{"compound": "ScZrFeSi2", "space_group": "C2/m", "method": "r²SCAN+rVV10", "average DOS within approximately ±0.4 eV of the Fermi level [states/eV per atom]": 0.605}
{"compound": "monoclinic Re2Mo2S5Te3", "space_group": "Pm", "method": "vdW-DF2", "average DOS within approximately ±0.4 eV of the Fermi level [states/eV per atom]": 0.427}